Computed values

According to HSE, SnPb3F12 in P4/mmm has an energy of mixing from SnF3 and PbF3 in the Fm-3m structure of -118.9 meV/atom.
At the PET-MAD-S 1.6 (machine-learned potential) level, tetragonal Sn3PbF12 in P4/mmm, #123 (remark: doubtful: the cell and its end members may not have kept one structure) shows an energy of mixing from SnF3 and PbF3 in the Fm-3m structure of -30.35 meV/atom.